r²SCAN, static, by perturbation theory predicts that rhombohedral Li₂WO₃(TeO₃) (R3, No. 146) has a powder d_eff in the static limit of 8.44 pm/V and a static-limit second-order nonlinear coefficient d for identical polarisations at the optimum orientation of 12.89 pm/V.
PBEsol gives Sr2TiNbO6 (I4/m) a constant-volume pressure rise per kelvin at 300 K from DFT-PBEsol of 5.12 MPa/K and a PBEsol thermal expansion mismatch with 11 × 10⁻⁶/K (average linear coefficient from 300 to 1000 K) of 0.2 10⁻⁶/K.